DFT results

## M-type GdTaO4 in C2/c, Na substituting for Gd, 1 in 4
DFT (r2SCAN) results
ΔE_sub: 9.77 eV